First-principles data

Within PBEsol, OsIr3 (Cmmm) is found to have a calculated bandgap of 0.0 eV.
orthorhombic Ca₂CdS₃ (#71) was studied in r2SCAN, where its calculated bandgap equals 1.1 eV.
Within HISS+SOC, rhombohedral ordered Zr₀.₇₅Ti₀.₂₅Se₂ (#166) is found to have a calculated bandgap of 0.7 eV.
cubic MgHe₂TiF₆ (#225) was studied in r2SCAN0, where its calculated bandgap equals 8.0 eV.
orthorhombic ordered Ta₁.₅Nb₂.₅Au (#38) (under 8 GPa pressure) was studied in HISS, where its calculated bandgap equals 0.0 eV.
Within HSE06+D3(BJ), monoclinic GeBiTe₂Se (#5) is found to have a calculated bandgap of 0.8 eV.
orthorhombic RbNbS₃ (#36) was studied in r2SCAN, where its calculated bandgap equals 0.6 eV.
In the lab, unstrained LiInTe2 (tetragonal, I-42d) shows a band gap of 1.5 eV (direct). chalcopyrite LiInTe₂ ((110) in-plane biaxial strain of +2.4%, no out-of-plane cell relaxation) was studied in HSE06, where its calculated bandgap equals 2.1 eV.
monoclinic Sc₂InN₃ (#12) was studied in HSE06, where its calculated bandgap equals 1.9 eV.
rhombohedral ordered PbGe₀.₅Sn₀.₅ (#166) was studied in r2SCAN+SOC, where its calculated bandgap equals 0.0 eV.
Experimentally, unstrained P (black phosphorus, Cmce) has a band gap of 0.3 eV (bulk). black P (Cmce) (-2.25% uniaxial strain along [100]) was studied in r2SCAN+D4, where its calculated bandgap equals 0.0 eV.
hexagonal Pt₃Rh (#187) was studied in r2SCAN+rVV10, where its calculated bandgap equals 0.0 eV.
Ga5P4Sb (Cm) (on the lattice of Ga5As4Sb) was studied in HSE06, where its calculated bandgap equals 1.0 eV.
Within HSE06, hexagonal FeNiP (#189) (shear strain of +1.8% between the [112̄0] and [0001] directions) is found to have a calculated bandgap of 0.0 eV.
Within PBEsol, tetragonal Hf₅Pt₃ (#115) is found to have a calculated bandgap of 0.0 eV.
Within PBEsol, orthorhombic BaZn₂O₃ (#71) is found to have a calculated bandgap of 1.5 eV.
rhombohedral ordered LiHgP₀.₅Sb₀.₅ (#160) (-1% uniaxial strain parallel to [11̄00]) was studied in PBEsol, where its calculated bandgap equals 0.0 eV.
tetragonal MgIn₃ (#139) (constrained to the TiIn₃ lattice) was studied in r2SCAN, where its calculated bandgap equals 0.0 eV.
monoclinic ZrWS₄ (#10) was studied in rVV10, where its calculated bandgap equals 0.0 eV.
Within MS2, NiAuIn (F-43m) is found to have a calculated bandgap of 0.0 eV.
SrNiGe2 (R-3m) was studied in HSE06, where its calculated bandgap equals 0.0 eV.
Within r2SCAN, cubic ScLaInSn (#216) is found to have a calculated bandgap of 0.0 eV.
B2 CoGa (#221) (shear strain of +4.5% between the [001] and [110] directions) was studied in OFR2, where its calculated bandgap equals 0.0 eV.
Ga2AlN2P (Cm) was studied in PBEsol, where its calculated bandgap equals 0.3 eV.
Within HSE06, rhombohedral Sn₂CGe (#160) is found to have a calculated bandgap of 0.0 eV.
Within LDA (VWN), rhombohedral AuIn₂Ag₂Sb (#166) is found to have a calculated bandgap of 0.0 eV.
Within HSE06, tetragonal ordered CdGe₀.₅Si₀.₅N₂ (#82) is found to have a calculated bandgap of 2.5 eV.
RbBrF2 (R-3m) (-2.25% biaxial strain in the (0001) plane, other dimensions held) was studied in r2SCAN, where its calculated bandgap equals 3.4 eV.
rhombohedral Ba₂AgN (#160) was studied in HSE06, where its calculated bandgap equals 0.8 eV.
monoclinic MoW₂N₃ (#8) was studied in PBEsol, where its calculated bandgap equals 0.0 eV.
tetragonal SrPt₂ZnAl (#119) was studied in HSE06, where its calculated bandgap equals 0.0 eV.
Within HSE06, orthorhombic ordered YNi₂Sn₀.₅Si₁.₅ (#38) is found to have a calculated bandgap of 0.0 eV.